Computed values

| Compound | Space group | System | Theory | Remark | Conduction-band effective mass [mₑ] | experiment |
|---|---|---|---|---|---|---|
| Ti3Y4O12 | R-3 | - | r²SCAN | - | 1.77 | - |
| Sc2Ge2O7 | C2/c | - | PBEsol | - | 0.57 | - |
| Ti2GeSiO8 | I-4 | - | PBEsol | doubtful | 3.11 | - |
| Li4Cl2IBr | I-4 | - | PBEsol | - | 0.45 | - |
| BiCs3As6Se12 | P-3 | - | r²SCAN | - | 0.39 | - |
| orthorhombic SnS | Pnma | - | r²SCAN | - | 0.28 | electron mass = 0.45 m_e (orthorhombic, density-of-states) |
| Li2CdSiS2Se2 | Cc | +0.75% biaxial strain in the (001) plane | r²SCAN | - | 0.24 | - |
| TlNO2 | P3121 | - | HSE06 | - | 1.11 | - |
| CoCs2SeSF | Cm | - | r²SCAN | doubtful | 0.92 | - |
| C6H6AlIO2 | P-1 | - | r2SCAN+D3(BJ) | doubtful | 4.32 | - |
| C12H10N2Te2 | P1 | - | rVV10 | doubtful | 2.71 | - |
| AlO | Imm2 | -1% biaxial strain in the (010) plane | r²SCAN | doubtful | 0.68 | - |
| tungsten bronze Nb5LaK2O15 | - | -3.6% biaxial strain in the (001) plane, other dimensions held | r²SCAN | - | 0.74 | - |
| ordered Si0.5Ge0.5C | P3m1 | at 8 GPa | GFN1-xTB (tight binding) | - | 0.78 | - |
| Ca2TeCl2 | P-3m1 | - | HSE06+D3(BJ) | - | 0.47 | - |
| BeHgCd2Te4 | Cm | - | HSE06 | - | 0.10 | - |
| In2Sc3YN6 | Amm2 | - | r²SCAN | - | 0.42 | - |
| NbTlNa2O4 | I-42m | +1% biaxial strain in the (110) plane | LDA | - | 0.62 | - |
| delafossite AlCuO2 | R-3m | +1% uniaxial strain along [0001] | HSE06 | - | 0.66 | - |
| Cs3Au2I | P4/mmm | - | r²SCAN | - | 0.39 | - |
| CdI2-type NiO2 | - | - | LDA | doubtful: it relaxed to a cell whose proportions differ from the given one's by over 8% | 0.64 | - |
| Mn3WO6 | R-3 | -1.5% uniaxial strain along [11-20], other dimensions held | r²SCAN | not the ground state; doubtful | 1.81 | - |
| Xe | P63/mmc | at 4.5 GPa | HSEsol | - | 0.29 | - |
| Sc3Cu3SeS5 | P31m | - | r²SCAN | - | 0.81 | - |
| Al2GaIn2P5 | I-4m2 | - | PBEsol | doubtful | 0.26 | - |
| GaCuBe2Te4 | I-42m | - | r²SCAN | - | 0.34 | - |
| Br3F | Cmc21 | - | r²SCAN | doubtful | 0.98 | - |
| 9R-ZnS | R3m | - | PBEsol | - | 0.17 | ZnS (phase not stated): electron mass = 0.28 m_e (at Γ) |
| Mg5S2SeTe2 | Cm | - | r²SCAN | - | 0.23 | - |
| InSbSeTe2 | R3m | - | r2SCAN+D3(BJ) | doubtful | 0.22 | - |
| tetragonal CHN | I4mm | at 2 GPa | MGGAC | - | 0.94 | - |
| C10H10Cl4N2Pt | C2/m | at 3 GPa | HSE06+D3(BJ) | - | 1.97 | - |